Computed values

| Crystal | Space group | Method | Result |
|---|---|---|---|
| ZnCeGe | P6<sub>3</sub>/mmc, #194 | r2SCAN | total solar absorptance of an opaque surface 51 %; visible light transmittance of a 10 nm film 24 %; spectral width of the hyperbolic regime 0.00 eV; average interband contribution to Im(ε) in the 800–2500 nm range 20 |
| La<sub>2</sub>GeSi<sub>3</sub> | Fmmm, #69 | r2SCAN | V/N 22.3 Å3/atom |
| AlNiCoHf | F-43m, #216 | r2SCAN | saturation magnetization 0.42 T; electron spin polarisation at ε<sub>F</sub> 73 % |
| ScZrZn4 | Immm | r2SCAN | real part of the dielectric function at 633 nm -4.7; ε″(633 nm) 13 |
| InErRb<sub>2</sub>Br<sub>6</sub> | P2<sub>1</sub>/c, #14 | r2SCAN+rVV10 | mean atoms-in-molecules (AIM) charge on Rb 0.86 e; mean atoms-in-molecules (AIM) charge on Er 2.03 e; mean atoms-in-molecules (AIM) charge on In 0.74 e; mean atoms-in-molecules (AIM) charge on Br -0.75 e |
| PdHf<sub>6</sub>Sb<sub>2</sub> | P-62m, #189 | r2SCAN | average Bader volume of Hf 17.8 Å3; average Bader volume of Pd 24.5 Å3; average Bader volume of Sb 29.4 Å3 |
| Ca3B2N4 | C2/m | r2SCAN with spin–orbit coupling | energy separation of the spin-split valence bands 0.00 meV; valence-band spin-splitting constant 0.00 eV Å; SOC-induced conduction-band spin splitting 0.00 meV; CB spin-splitting coefficient α 0.00 eV Å |
| Sn<sub>2</sub>InPd<sub>2</sub>RhY<sub>3</sub> | Amm2, #38 | r2SCAN | ρλ along the worst axis 36.6 ×10⁻¹⁶ Ω m² |
| Cu<sub>2</sub>SrBa<sub>2</sub> | P4/mbm, #127 | r2SCAN | G-modulus 9.7 GPa; Young's modulus E 25.0 GPa; Poisson ratio 0.28; mass per unit volume 4.58 g cm⁻³; bulk modulus B 18.9 GPa; universal anisotropy 0.42 |
| Cd2(SO4)(OH)2 | C2/c | r2SCAN | valence-band separation E<sub>v1</sub> − E<sub>v2</sub> 0.00 eV |
| PdIrHf<sub>2</sub> | C2/m, #12 | r2SCAN | average Bader volume of Hf 13.6 Å3; average Bader volume of Ir 23.5 Å3; average Bader volume of Pd 22.3 Å3 |
| C<sub>20</sub>H<sub>17</sub>GeN | P-1, #2 | r2SCAN+rVV10 | V/N 9.9 Å3/atom |
| Ni<sub>2</sub>Zr<sub>2</sub>Sc | C2/m, #12 | r2SCAN | G-modulus 33.7 GPa; Young's modulus E 91.7 GPa; Poisson ratio 0.36; mass per unit volume 6.35 g cm⁻³; bulk modulus B 110 GPa; universal anisotropy 1.5 |
| Zn<sub>2</sub>LiCsCl<sub>6</sub> | C2/c, #15 | r2SCAN+rVV10 | per-atom electron population of the occupied Cs(5p) states 6.0; Cs 5p-band center vs. VBM (occupied states) -6.21 eV; per-atom electron population of the occupied Zn(3d) states 10; Zn 3d-band center vs. VBM (occupied states) -5.11 eV; per-atom electron population of the occupied Cl(3p) states 5.7; Cl 3p-band center vs. VBM (occupied states) -1.50 eV |
| W<sub>2</sub>AmFrO<sub>8</sub> | P-1, #2 | r2SCAN+U | absolute value of the spin moment μ<sub>S</sub> at the Am site (SOC included) 5.25 μ_B; total spin magnetic moment with spin-orbit coupling 5.83 μB per formula unit |
| GaKAs<sub>2</sub>O<sub>7</sub> | P-1, #2 | r2SCAN | ratio of bulk modulus to shear modulus 1.42; longitudinal sound velocity v<sub>L</sub> 5.08 km/s; transverse elastic wave velocity v<sub>t</sub> 3.06 km/s; v<sub>m</sub> 3.39 km/s; Debye temperature 420 K; minimum lattice thermal conductivity 1.1 W m-1 K-1 |